Calculated properties

Crystal; System; Theory; Intrinsic atomic orbital (IAO) charge of the In atom [e]; N2H5 ligand charge (IAO) [e]; Average IAO charge per water ligand [e]; IAO fragment charge of the hydroxido ligand [e]; Charge of the most positive hydrogen atom in the intrinsic atomic orbital basis [e]
aqueous [In(N2H5)(OH)(H2O)4]³⁺; "octahedral, singlet, ligand bound by 1 amine N, protonated at amine N; ligand, in any protonation state: hydrazine"; ωB97M-V/SMD//B3LYP-D4 with no outer waters; 1.69; 1.09; 0.19; -0.54; 0.448